Br2 H12 Sr7 (space group P-6), neutral bromine monovacancy (VBr) (15-fold site), 63-atom cell, from the pure elements
functional: MACE-MPA-0 (machine-learned potential)
remark: doubtful: a label or description may not fit the structure that was computed
energy of formation: 4.0 eV

Ge10 Si1 Sn1 (space group Cm), neutral silicon self-interstitial (Si_i), 36-atom cell
functional: HSE06
computed occupied-unoccupied gap: 0.000 eV

(11-20)-oriented C1 Cr1 Mo1 surface (space group P3m1), 7.3 Å film
functional: PBEsol
mean density of states in a window of roughly ±0.2 eV centred on EF: 0.930 states/eV per atom

ordered ZrPdCuGa0.5Al0.25In0.25 (space group I-42m)
functional: BEEF-vdW
mean density of states in a window of roughly ±0.4 eV centred on EF: 0.422 states/eV per atom

BeZnTe2 (space group I-42d), (110) surface, 8.3 Å film
functional: HSE06
surface energy γ: 0.3 J/m2

YInSe3 (space group R3c), (11-20) surface, 10.6 Å film
functional: PBEsol
electron affinity χ: 4.8 eV

ordered Hf0.75Zr0.25S0.5Se1.5 (space group Cm), neutral sulfur monovacancy (VS) (next to 2 Hf and 1 Zr), 36-atom cell, from the pure elements
functional: rVV10
remark: doubtful: it relaxed to a cell whose proportions differ from the given one's by over 8%
energy of formation: 3.6 eV

D019 WIr3, tin atom occupying a tungsten lattice site (SnW), 1 in 6
functional: PBEsol
mean density of states in a window of roughly ±0.4 eV centred on EF: 0.480 states/eV per atom

Nb3WMo4 (space group P4/mmm)
functional: HSE06
mean density of states in a window of roughly ±0.4 eV centred on EF: 0.471 states/eV per atom

La1 N2 Y1 (space group P4/mmm)
functional: PET-OMat-S (machine-learned potential)
mean atomic volume: 17 Å³ per atom

La5Ag3 (space group P4/mmm), (110) surface, 10.6 Å film
functional: HSEsol
work function Φ: 2.9 eV

(100)-oriented Cu1 Ga1 Pt2 Sr1 surface (space group I-4m2), 6.3 Å film
functional: PBEsol+SOC
work function Φ: 3.8 eV

Nb4Cr4CN3 (space group Amm2)
functional: r2SCAN
mean density of states in a window of roughly ±0.4 eV centred on EF: 0.383 states/eV per atom

MgY3Zn4 (space group R-3m), neutral Y-on-Mg antisite, 32-atom cell, from the pure elements
functional: PBEsol
energy of formation: 0.0 eV

(110)-oriented ordered Ga0.5In0.5As surface (space group Pmc21), 7.2 Å film
functional: GW (G0W0@r2SCAN)
computed energy band gap: 2.1 eV
measured: Ga0.5In0.5As (alloy, F-43m): band gap = 0.72 eV (polycrystal, 300 K, direct, n = 5e16 to 2.5e18 cm-3, photoconductivity)

Ag8 Rh1 (space group I4/mmm)
functional: HSE12s
mean density of states in a window of roughly ±0.2 eV centred on EF: 0.278 states/eV per atom